Simulation summary

Task: estimate the r²SCAN on HSE06 geometries result for Se on Si's site next to interstitial F in diamond cubic Si [Fd-3m] (charge 0, spin 1/2, about Cs symmetry, nucleus: Si with 4 Si at 2.34 to 2.36 Å, 5.79 Å from the atom with the most spin, mean of 2 alike) (remark: probably depends on the cell's size; sensitive to the k-mesh; the isotropic part lacks core polarization).
Answer: isotropic ²⁹Si hyperfine coupling a -14.9 MHz and axial ²⁹Si hyperfine coupling b (A∥ = a + 2b) -0.23 MHz

Q: What does HSE06 on r²SCAN geometries give for a Zn atom (bonded to 3 O; 3.65 Å from the defect) at an O vacancy (charge +2; the missing O was bonded to 2 Ga and 1 Zn; nearest metals Ga at 1.4 Å, Zn at 2.2 Å, Ga at 2.5 Å, Zn at 2.7 Å and Zn at 2.8 Å) in amorphous phase of In-Ga-Zn-O with 2:1:3 cation stoichiometry (remark: such values missed their lab check; a learned potential made the glass; includes a lasting rearrangement of the glass)?
A: The quadrupole coupling C_Q of ⁶⁷Zn is 54.6 MHz.

Task: estimate the r²SCAN+rVV10 result for Hf0.5Zr0.5O2:Mg (Pca2₁, 6.25% cation-site substitution, 3.12% of O sites vacant for charge balance) ((111) film at -2% biaxial strain, one quasi-random Hf15Zr15Mg2O62 cell, uniform polarization reversal through the tetragonal structure) (remark: the tetragonal structure is distorted).
Answer: volume per cation site (at the transition state) 32.96 Å³ and calculated band gap (at the transition state) 4.40 eV

Q: What does TASK give for O-vacancy defect near the interface of an amorphous ZrO2 film on amorphous Al2O3 (5.2 Å into the amorphous Al2O3 from interface 1, at a site bonded to 3 Al) (remark: one site in one model; a nearby site is lower; a lower state of another sort isn't counted; a lower structure may be missing; the same calculation in HSE06 missed its lab check)?
A: The effective correlation energy U (charge +1) is -0.05 eV.

Task: estimate the RPBE//r²SCAN+rVV10 result for a neutral Se atom on Sb's site in unpassivated clean GaSb(110) surface (1.58 nm² cell) (remark: r2SCAN+rVV10 missed its lab check; may include the trapping of the dopant's carrier).
Answer: segregation energy from the sixth atomic layer to the top atomic layer (negative if favourable) -0.53 eV, segregation energy from the sixth atomic layer to the second atomic layer (negative if favourable) -0.19 eV, segregation energy from the sixth atomic layer to the third atomic layer (negative if favourable) 0.03 eV and segregation energy from the sixth atomic layer to the fourth atomic layer (negative if favourable) -0.06 eV

Task: estimate the result of a mean-field microkinetic model on rev-vdW-DF2 (worse than guessing on published processes) for thermal ALD of MoSi2 on Si-terminated hexagonal MoSi2(10-11) from MoOCl4, then SiH4, then H2 (doses: 10 Pa for 2 s then 100 Pa for 10 s then 100 Pa for 10 s, with 5 s purges) (remark: this model missed its lab check; some by-products' volatility is assumed; whether it grows is reversed if a metal atom can join or leave the film with one halogen; saturation is unsure, as dense layers rebuild the surface; rests on which adsorbates are assumed to crowd each other; the film may be impure; by-products leave only because the model's crowding weakens their binding; a dose's limit may be the assumed depth at some temperatures).
Answer: lowest temperature of the ALD window (scanned from 50 to 400 °C) 400 °C and highest temperature of the ALD window (scanned from 50 to 400 °C) 400 °C

Q: What does HSE06 on r²SCAN+rVV10 geometries give for a freestanding Hf0.5Zr0.5O2 membrane with (101) faces and 8 cation layers, derived from the polar oIII polymorph (Pca2_1) (polar axis c, Hf and Zr in alternate planes, with 1 HF taken up on each face per 37 Å² cell) (remark: this method missed its lab check; it may have no barrier to the lower form; sensitive to the arrangement of H; only metastable; the k-mesh can miss a band edge)?
A: The ionisation energy (from the bulk band edge, polarization's positive face) is 7.39 eV and the ionisation energy (from the bulk band edge, polarization's negative face) is 9.77 eV.

Task: estimate the DFT-r2SCAN result for a Zn atom (bonded to 5 O; to 4 O without the defect; 2.98 Å from the defect) at an O vacancy with one H 3.7 Å away (charge +1; as H on metal; the missing O was bonded to 3 In and 1 Zn; the metals nearest to the vacant site are Zn at 1.6 Å, In at 2.1 Å, In at 2.6 Å, Zn at 3.0 Å and In at 3.0 Å) in amorphous phase of In-Ga-Zn-O with 5:1:3 cation stoichiometry (remark: such values missed their lab check; a learned potential made the glass).
Answer: quadrupole coupling C_Q of ⁶⁷Zn 16.4 MHz and field-gradient asymmetry η 0.34

Task: estimate the r²SCAN+rVV10//rev-vdW-DF2 result for the reaction MoO2Br2* → MoOBr2* + O* on Mo(321) precovered with 5.4 Al per nm² (1.11 nm² cell) (remark: the same calculation in rev-vdW-DF2 missed its lab check on clean surfaces' barriers).
Answer: energy of the transition state relative to the gas-phase reactant -5.42 eV and energy of the transition state less that on the clean surface, both relative to the gas 1.54 eV

Q: What does HSE06 on r²SCAN+rVV10 geometries give for Hf0.5Zr0.5O2:N,F in the polar Pca21 orthorhombic phase, 1.56% N and 1.56% F anion-site substitution (stress-free, one quasi-random Hf16Zr16O62NF cell, uniform polarization reversal with the polar and spacer layers swapping roles) (remark: not checked against measurements; may be too low, as this method's own top may lie elsewhere; another path to the same state is lower)?
A: The switching barrier is 63.5 meV per formula unit.

Task: estimate the PBEsol ΔSCF on r²SCAN geometries result for the Zr–vacancy complex (Zr_Sc–V_Sc) in bixbyite scandia (charge -2, on the Sc site with 6 O at 2.12 Å and the Sc site with 6 O at 2.08 to 2.16 Å, atom: O with 2 Sc at 2.02 to 2.03 Å and 1 Zr at 2.06 Å, 2.1 Å from the defect) (remark: such values missed their lab check).
Answer: core-level O 1s binding-energy shift (relative to the perfect crystal) -0.72 eV

Task: estimate the LC-ωPBE-D3(BJ)/SMD//B3LYP-D4 result for the aqueous cleavage of the Si-C bond of Si(OH)3-CH3 (a cluster model of a low-k organosilicate) by HF2⁻ (6 further explicit waters, etchant at 1 mol/L, associative path) (remark: this method missed its lab check; the change with temperature is unreliable).
Answer: log10 of the Eyring rate per bond in s⁻¹ (80 °C, 1 mol/L of etchant) -11.8

Q: What does ωB97M-V/SMD//B3LYP-D4 give for the first transition state in the aqueous cleavage of the Sc-N bond of ScF2(H2O)-NHSc(OH)2(H2O) (a cluster model of ScN) by H2O2 (keeping its O-O bond) (3 further explicit waters, etchant at 1 mol/L, a path on which the metal first binds the new group; at this point: Sc-O forms and H transfer)?
A: The Sc-N Wiberg bond order (bond to the leaving group) is 0.52, the intrinsic atomic orbital charge on the central Sc is 1.48 e, the intrinsic atomic orbital charge on the leaving N is -1.00 e and the Sc-O Wiberg bond order (forming bond) is 0.07.

Task: estimate the transition-state theory with Eckart tunneling on PW6B95-D3(BJ)//ωB97X-D3(BJ) result for the gas-phase protolysis Al(CH3)(NH2)Cl + NH3 → Al(NH2)2Cl + CH4 (remark: the same calculation in ωB97M-V missed its lab check on rates).
Answer: log10 of the rate constant in cm³ molecule⁻¹ s⁻¹ (100 °C, high-pressure limit) -18.1, log10 of the rate constant in cm³ molecule⁻¹ s⁻¹ (200 °C, high-pressure limit) -17.1, log10 of the rate constant in cm³ molecule⁻¹ s⁻¹ (300 °C, high-pressure limit) -16.4 and log10 of the rate constant in cm³ molecule⁻¹ s⁻¹ (400 °C, high-pressure limit) -15.9

Task: estimate the r²SCAN+rVV10//rev-vdW-DF2 result for the reaction cyclo[CH2CH2CH2CH2CH2]* → cyclo[CH2CH2CH2CH2CH]* + H* on Al-terminated Ni2Al3(10-11) (remark: the same calculation in rev-vdW-DF2 missed its lab check).
Answer: activation barrier from the adsorbed reactant 1.00 eV and energy of the transition state relative to the gas-phase reactant 0.59 eV

Task: estimate the DFT-HSE06 result for the F dopant at the O site of amorphous In-Ga-O with cation ratio In:Ga = 1:1 (at an O site originally bonded to Ga at 1.82 Å, Ga at 2.01 Å, In at 2.16 Å, In at 2.20 Å) (remark: a learned potential made the glass; not checked against measurements; one site in one model).
Answer: Fermi level, counted upwards from the conduction band minimum, at which the ion takes two electrons and parts into a neutral O vacancy and a distant ion (charge +1) 0.49 eV

Task: estimate the r²SCAN+rVV10 result for octafluorocyclobutane adsorbed on bare Ni(111) (coverage 1.20 per nm², intact).
Answer: deformation energy of the surface 0.00 eV, deformation energy of the adsorbate 0.01 eV, interaction energy of the deformed adsorbate and surface -0.42 eV and nonlocal dispersion term of the adsorption energy -0.34 eV

Q: What does binary-encounter-Bethe (BEB) theory on G0W0 levels//ωB97X-D3(BJ) give for gaseous SnCl3(OMe) (name: trichloro(methoxo)tin) (remark: not checked against measurements)?
A: The electron energy at the peak of the ionization cross section is 72 eV.

Q: What does HSE06//r²SCAN+rVV10 give for the reaction 1/2 Cl2(g) → Cl(surface) on initially unpassivated 4H-SiC(11-20) with 11.2 nm⁻² adsorbed Cl (1.07 nm² cell) (remark: r2SCAN+rVV10 missed its lab check on metals; a rebuilt layer, which a real surface needn't reach)?
A: The mean reaction energy (from zero up to this coverage) is -1.79 eV and the mean reaction energy (from 7.5 per nm² up to this coverage) is -1.26 eV.

Q: What does transition-state theory with Eckart tunneling on PW6B95-D3(BJ)//ωB97X-D3(BJ) give for the gas-phase ligand exchange Rh(CH2CHCH2)(CO)2 + In(CH3)3 → Rh(CH3)(CO)2 + In(CH2CHCH2)(CH3)2 (remark: not checked against measurements; in ωB97M-V at 300 °C it's limited by the products' separation, so only an upper bound)?
A: The log10 of the rate constant in cm³ molecule⁻¹ s⁻¹ (100 °C, high-pressure limit) is -30.3, the log10 of the rate constant in cm³ molecule⁻¹ s⁻¹ (200 °C, high-pressure limit) is -25.6, the log10 of the rate constant in cm³ molecule⁻¹ s⁻¹ (300 °C, high-pressure limit) is -22.6 and the log10 of the rate constant in cm³ molecule⁻¹ s⁻¹ (400 °C, high-pressure limit) is -20.6.

Q: What does r²SCAN ΔSCF on HSE06 geometries give for an N atom (bonded to 3 Si at 1.67 to 1.73 Å; 4.3 Å from the defect's centre; 3.7 Å into the amorphous Si3N4 from the other interface) at interstitial H (charge -1; 4.6 Å into the amorphous Si3N4 from the interface) in a stack of Si3N4 on Si(001) (remark: atoms' shifts narrowly missed their lab check; one small model of the interface)?
A: The core-level N 1s binding-energy shift (relative to the mean line inside the amorphous Si3N4 without the defect) is -0.72 eV.

Task: estimate the DFT-r2SCAN result for indium(III) arsenide [F-43m] (under a constant hydrostatic pressure of 4 GPa, in tension along [100], other stresses relaxed, stress and strain counted from the hydrostatic state).
Answer: strain enthalpy (at 15% tensile strain) 108.6 meV/atom, strain enthalpy (at 17.5% tensile strain) 149.3 meV/atom and strain enthalpy (at 20% tensile strain) 196.1 meV/atom

Q: What does DD-r²SCAN + one-dimensional multiphonon theory with HSE06 coupling give for a Pt interstitial defect in alpha-aluminum oxide (net spin 0 μB at charge 0 and 1 μB at charge -1, in a metastable form at charge 0) (remark: one charge is never the lowest (negative U); one vibration describes it poorly; from an extrapolated curve; near or past the s-wave limit, so it only shows fast capture; such values missed their lab check badly, and real capture can be far faster)?
A: The direct multiphonon capture cross-section at 300 K (electron capture at charge 0) is 3e-13 cm².

Task: estimate the r²SCAN+rVV10 result for Pb-substituted perovskite BaTiO3 (1 Pb on Ba sites per 8 formula units) (stress-free, space group R3m, pseudocubic axes a ≤ b ≤ c) (remark: not checked against measurements; the cell is polar, so this may be a frozen ferroelectric's response; includes local shifts around the defects).
Answer: ionic polarization from formal charges 25.3 μC/cm²